According to r²SCAN, MgSn(BO3)2 in R-3, #148 has a calculated smallest direct gap including spin–orbit coupling (SOC) of 4.77 eV.